Calculated properties

## SiH₃Cl* → SiH₃* + Cl* on NiSi₂(111), Si-terminated, 5.2 CH₂CHCH₂ nm⁻² precoverage, supercell area of 1.15 nm²
harmonic transition-state theory on RPBE//rev-vdW-DF2 results
remark: the surface itself rearranges; the layer has a lower arrangement that the search missed; the layer rearranges into a higher form than its reference, and a lower one may exist; the search may have missed a lower arrangement of the layer; only an estimate, as no saddle converged; the reactant is unbound in this method, so this means little
log10 of the forward rate coefficient in s⁻¹ at 200 °C: -22.0
log10 of the forward rate coefficient in s⁻¹ at 300 °C: -16.3
log10 of the forward rate coefficient in s⁻¹ at 400 °C: -12.2

## Ni₂Al₃ (P3̄m1), point defect Iᵢ, competing low-energy geometry, I_Al plus the kicked-out Al in an off-lattice position, I coordination: 5 Ni + 6 Al, d(I–nearest ideal Al site) = 0.28 Å
r2SCAN+rVV10 on rescaled r2SCAN geometries results
remark: not checked against measurements; the lowest interstitial has a host atom off its site, which may take a high barrier to reach
relative energy E_rel with respect to the site most favoured by r2SCAN (I with 6 Ni and 6 Al neighbours, host Al pushed off its lattice site, no zero-point correction): 0.21 eV

## the reaction Si3H8* → SiH3SiH2* + SiH3* on Si-terminated tetragonal WSi2(112) precovered with 8.0 Cl per nm², 1.24 nm² cell
rev-vdW-DF2 results
remark: the layer has a lower arrangement that the search missed; the surface itself rearranges; counts from the reactant's rearranged layer; the top may be too high, as its layer is in a higher form than the reactant's; may include a further rebuilding of the surface
length of the breaking Si-Si bond at the TS: 2.70 Å
magnitude of the imaginary frequency at the transition state in the rigid-slab approximation: 117 cm^-1
Bader charge on the adsorbate in the transition state (net): 0.29 e
ΔZPE‡ (forward): 0.03 eV

## single Bi atom adsorbed at an A-type, square-microfaceted step of Ni(111)
RPBE results
remark: the same calculation in r2SCAN+rVV10 missed its lab check on metal adatoms
adsorption energy of the adatom attached to the step from the lower terrace, free-atom reference (negative = bound): -3.835 eV

## Pb2ZrTiO6 (R3m), Nb on Pb's site, on the 3a site with 9 O neighbours at a mean 2.77 Å
r2SCAN with HSE06 band edges results
remark: less sure for a partly filled d or f shell; a charge may not be stable; the host's gap is unsure
(−1/0) CTL above the VBM: 3.31 eV
(−1/0) CTL below the CBM: 0.57 eV

## interstitial F atom beneath the Cu(111) surface, F adlayer at 5.9 at./nm² (3 at./cell), most weakly held atom buried at its energetically preferred site no more than 2.15 Å down, rest of the layer still on the surface
rev-vdW-DF2 results
remark: a host atom moved far off its site; metastable, as a structure with another adatom moved lies lower
height of the fluorine atom over the uppermost atoms of the pristine surface: -0.64 Å
closest fluorine–copper contact distance: 2.06 Å
F–F separation to the closest fluorine atom: 2.47 Å
d(F–F) to the nearest other atom of the adlayer: 2.47 Å
F Bader charge: -0.74 e

## h-BN (P63/mmc), Al on B's site next to a vacancy of N, at the measured lattice, charge 0, spin 1/2, about C2 symmetry, nucleus: N with 3 B at 1.43 to 1.47 Å, 1.43 Å from the atom with the most spin, mean of 2 alike
r2SCAN on HSE06 geometries results
remark: in a test radical the isotropic part was over 25% off the all-electron value
a_iso(¹⁴N): 16.8 MHz
¹⁴N anisotropic hyperfine constant b (A∥ = a + 2b): 2.43 MHz

## In-Ga-Zn oxide (amorphous, 10:1:1 metal atomic ratio), Zn atom (bonded to 5 O at 2.01 to 2.44 Å), quenched structure 6, no defects
r²SCAN results
remark: such values missed their lab check; a learned potential made the glass
⁶⁷Zn quadrupolar coupling constant C_Q: -16.2 MHz
asymmetry parameter of the nuclear quadrupole interaction: 0.89

## elementary step Mo(C₆H₆)₂(ads) → Mo(cyclo[CCHCHCHCHCH])(C₆H₆)(ads) + H(ads) on Mo(321) precovered with 6.6 CO nm⁻², supercell area of 1.67 nm²
harmonic transition-state theory on optB88-vdW//rev-vdW-DF2 results
remark: the same calculation in rev-vdW-DF2 missed its lab check on clean surfaces' barriers; a bond is so stretched that an adsorbate may be little more than its pieces; may be too fast, as any rise to the separated fragments isn't counted
log10 of the forward rate coefficient in s⁻¹ at 200 °C: 5.6
log10 of the forward rate coefficient in s⁻¹ at 300 °C: 7.0
log10 of the forward rate coefficient in s⁻¹ at 400 °C: 8.0

## diamond (Fd-3m structure) in which aluminum substitutes for 1.56% of the carbon atoms (2.8×10²¹ impurities per cubic centimeter), neutral dopants arranged periodically, fixed undoped r2SCAN cell, without spin-orbit interaction
r²SCAN results
remark: not checked against measurements; its carriers are neither clearly free nor bound; the valence band edge is ill-defined
theoretical mean energy of the majority-spin in-gap impurity band above the valence band maximum: 0.15 eV
theoretical offset from the valence band maximum to the bottom of the majority-spin in-gap dopant band: -0.10 eV
theoretical upper edge of the majority-spin impurity band in the gap, measured from the valence band maximum: 0.56 eV
occupied fraction of the impurity-derived majority-spin gap states: 81 %
Al character of the majority-spin in-gap impurity band: 13 %
in-gap IB weight on the NN atoms of Al (majority spin, ↑): 33 %

## the reaction SiCl2F* → SiClF* + Cl* on Co/Si-terminated CoSi2(110)
harmonic transition-state theory on RPBE//rev-vdW-DF2 results
log10 of the forward rate coefficient in s⁻¹ at 200 °C: 10.7
log10 of the forward rate coefficient in s⁻¹ at 300 °C: 11.0
log10 of the forward rate coefficient in s⁻¹ at 400 °C: 11.2
base-10 logarithm of the per-site reverse rate constant in s⁻¹ at 300 °C and unit coverages: 11.3

## amorphous oxide of Ga and Zn in the atomic ratio 1:5, O atom (bonded to 4 Zn; 2.99 Å from the defect) at an O vacancy with one H 2.1 Å away (charge -1; as H on metal; the missing O was bonded to 1 Ga and 2 Zn; the metals nearest to the vacant site are Ga at 1.4 Å, Zn at 1.7 Å, Zn at 1.7 Å, Zn at 2.9 Å and Ga at 3.2 Å)
HSE06 on r2SCAN geometries results
remark: such values missed their lab check; a learned potential made the glass; metals trap two of the electrons, and in HSE06 such forms are almost never as stable as charge +1
C_Q(¹⁷O): -1.73 MHz

## reaction Ir(CH2CH)(C2H4)(acac)* → Ir(CH2CH)(acac)* + C2H4* on Ir(100), acac: acetylacetonate
rev-vdW-DF2 results
remark: DFT didn't follow the whole path
TS Ir···C distance (bond cleavage): 2.13 Å
magnitude of the imaginary frequency at the transition state in the rigid-slab approximation: 105 cm^-1
Bader charge on the adsorbate in the transition state (net): -0.32 e
ΔZPE‡ (forward): -0.02 eV

## zinc-blende Si₀.₅Ge₀.₅, point defect Co_Si, an ordered alloy, charge -1, spin 1, about Cs symmetry, nucleus: Si with 4 Ge at 2.39 to 2.41 Å, 3.92 Å from the atom with the most spin, mean of 2 alike
DD-PBE0 on HSE06 geometries results
integrated spin magnetization in the atom's Voronoi volume: 0.021 electrons

## a shorted capacitor of polar (Pca21) HfO2 (001) between Zr(0001) electrodes, 8 cation planes thick, hcp Zr strained to fit the film, abrupt single-domain model, polarization counted from cubic fluorite
PBEsol with a finer k-mesh on r2SCAN+rVV10 geometries results
remark: the same calculation in r2SCAN+rVV10 missed its lab check; the electrode is strained by up to 7.1%; an electrode reconstructed; includes any change in the interface's bonding
n-type SBH difference between polarization states (away from minus toward the electrode): -0.23 eV

## hydroxylated wurtzite ZnO(101̄0) bearing terminal OH, bridging OH and H₂O at 3.0, 3.0 and 3.0 per nm² respectively, N atom (in C8H25HfN4; bonded to 2 C and Hf; one of 3 alike) of reacted Hf(NMe2)4 (turned into C8H25HfN4 (with H from the slab, on O)), adsorption density 0.75 nm⁻²
PBEsol ΔSCF on r2SCAN+rVV10 geometries results
remark: not checked against measurements; other products may be lower
core-level shift (CLS) of N 1s referenced to the N atom with 2 C and one Hf as nearest neighbors in an isolated Hf(NMe2)4 molecule: -0.71 eV